Calculated properties

r²SCAN+rVV10 gives Sr4Sb3 [I-43d] a reflectivity at 450 nm of 39 %, a reflectivity at 550 nm of 32 %, a reflectivity at 633 nm of 22 % and a reflectivity at 650 nm of 21 %.
r2SCAN meta-GGA predicts that RhNb3S6 [P6322] has a reflectivity at 450 nm of 37 %, a reflectivity at 550 nm of 37 %, a reflectivity at 633 nm of 35 % and a reflectivity at 650 nm of 36 %.
r2SCAN meta-GGA gives Zr2Ag [Cmcm] a reflectivity at 450 nm of 55 %, a reflectivity at 550 nm of 57 %, a reflectivity at 633 nm of 62 % and a reflectivity at 650 nm of 62 %.
r²SCAN+rVV10 predicts that ScHf2Te4 [C2/m] has a reflectivity at 450 nm of 33 %, a reflectivity at 550 nm of 32 %, a reflectivity at 633 nm of 28 % and a reflectivity at 650 nm of 28 %.
r2SCAN meta-GGA gives Ti2Ni3Al [P4/mmm] a reflectivity at 450 nm of 49 %, a reflectivity at 550 nm of 44 %, a reflectivity at 633 nm of 35 % and a reflectivity at 650 nm of 35 %.
r2SCAN meta-GGA gives La2Ru3IrGe4 [P-4m2] a reflectivity at 450 nm of 40 %, a reflectivity at 550 nm of 47 %, a reflectivity at 633 nm of 45 % and a reflectivity at 650 nm of 45 %.
r²SCAN+rVV10 predicts that PtSbTe4 [P2/m] has a reflectivity at 450 nm of 62 %, a reflectivity at 550 nm of 66 %, a reflectivity at 633 nm of 63 % and a reflectivity at 650 nm of 62 %.
r2SCAN meta-GGA predicts that Zr4Au3In [P4/mmm] has a reflectivity at 450 nm of 43 %, a reflectivity at 550 nm of 42 %, a reflectivity at 633 nm of 46 % and a reflectivity at 650 nm of 47 %.
r2SCAN meta-GGA gives Sc4MgRuGa2 [R-3m] a reflectivity at 450 nm of 49 %, a reflectivity at 550 nm of 54 %, a reflectivity at 633 nm of 54 % and a reflectivity at 650 nm of 53 %.
r2SCAN meta-GGA predicts that BaCa2Ag6 [P6/mmm] has a reflectivity at 450 nm of 64 %, a reflectivity at 550 nm of 61 %, a reflectivity at 633 nm of 65 % and a reflectivity at 650 nm of 65 %.
r2SCAN meta-GGA gives Y2Cu2Zn [Immm] a reflectivity at 450 nm of 50 %, a reflectivity at 550 nm of 66 %, a reflectivity at 633 nm of 70 % and a reflectivity at 650 nm of 71 %.
r2SCAN meta-GGA gives Sc6Cu2Zn [Immm] a reflectivity at 450 nm of 49 %, a reflectivity at 550 nm of 52 %, a reflectivity at 633 nm of 57 % and a reflectivity at 650 nm of 57 %.
r2SCAN meta-GGA gives BaCaPt2Sn2 [P-3m1] a reflectivity at 450 nm of 49 %, a reflectivity at 550 nm of 47 %, a reflectivity at 633 nm of 49 % and a reflectivity at 650 nm of 55 %.
r2SCAN meta-GGA gives CoNi4Zn5 [P4/mmm] a reflectivity at 450 nm of 44 %, a reflectivity at 550 nm of 55 %, a reflectivity at 633 nm of 61 % and a reflectivity at 650 nm of 62 %.
r2SCAN meta-GGA gives TiNb5 [Cmmm] a reflectivity at 450 nm of 54 %, a reflectivity at 550 nm of 52 %, a reflectivity at 633 nm of 56 % and a reflectivity at 650 nm of 58 %.
r²SCAN+rVV10 predicts that La4GeTeSe2 [P2/m] has a reflectivity at 450 nm of 26 %, a reflectivity at 550 nm of 26 %, a reflectivity at 633 nm of 28 % and a reflectivity at 650 nm of 29 %.